r²SCAN+rVV10 gives the reaction N-H* + Zr(NMe2)4 → N-Zr(NMe2)3* + HNMe2 (first ligand exchange) on TiN(111), with a full layer of NH in the places of the next N (0.93 nm² cell) a length of the new Zr-N bond in the product of 2.24 Å.